Simulation summary

According to HSE06, Ge on Ga's site in amorphous Ga2O3 (mean over sites) (remark: this method failed its lab check; a learned potential made the glass) has a trap level Et − Ev (0/-) of 3.18 eV, a trap depth Ec − Et (0/-) of 0.57 eV, a trap level Et − Ev (+/-) of 3.61 eV and a trap depth Ec − Et (+/-) of 0.13 eV. According to r2SCAN, interstitial Ti in amorphous Si3N4 (mean over sites) (remark: the same calculation in HSE06 failed its lab check in oxides; a learned potential made the glass) has a trap level Et − Ev (3+/2+) of 0.38 eV, a trap level Et − Ev (2+/+) of 1.47 eV, a trap level Et − Ev (+/0) of 1.71 eV, a trap level Et − Ev (3+/+) of 0.93 eV and a trap level Et − Ev (2+/0) of 1.59 eV. At the r2SCAN level, a Pb_Hf center in amorphous HfO (atomic ratio Hf:O = 33.3:66.7) (averaged over sites) (remark: the same calculation in HSE06 failed its lab check; a learned potential made the glass) shows a trap level Et − Ev (+/0) of 0.19 eV, a trap level Et − Ev (0/-) of 1.98 eV, a trap level Et − Ev (-/2-) of 1.41 eV and a trap level Et − Ev (0/2-) of 1.69 eV. At the r2SCAN level, an Os_In center in amorphous InGaZnO (atomic ratio In:Ga:Zn:O = 14.3:14.3:14.3:57.1) (averaged over sites) (remark: the same calculation in HSE06 failed its lab check; a learned potential made the glass; only 3 of 6 sites gave a value) shows a trap level Et − Ev (0/-) of 2.70 eV. At the r2SCAN level, a Cd_La center in amorphous LaO (atomic ratio La:O = 40:60) (averaged over sites) (remark: the same calculation in HSE06 failed its lab check; a learned potential made the glass) shows a trap level Et − Ev (0/-) of 0.31 eV. According to r2SCAN, a K_i center in amorphous AlHfO (atomic ratio Al:Hf:O = 25:12.5:62.5) (averaged over sites) (remark: the same calculation in HSE06 failed its lab check; a learned potential made the glass) has a trap level Et − Ev (+/0) of 4.20 eV. According to r2SCAN, a Na_Al center in amorphous AlO (atomic ratio Al:O = 40:60) (averaged over sites) (remark: the same calculation in HSE06 failed its lab check; a learned potential made the glass) has a trap level Et − Ev (0/-) of 0.48 eV, a trap level Et − Ev (-/2-) of 0.78 eV and a trap level Et − Ev (0/2-) of 0.63 eV. At the r2SCAN level, a V_N center in amorphous SiNO (atomic ratio Si:N:O = 36.4:18.2:45.5) (averaged over sites) (remark: the same calculation in HSE06 failed its lab check in oxides; a learned potential made the glass) shows a trap level Et − Ev (2+/+) of -0.59 eV, a trap level Et − Ev (+/0) of 1.99 eV, a trap level Et − Ev (0/-) of 2.62 eV and a trap level Et − Ev (+/-) of 2.30 eV.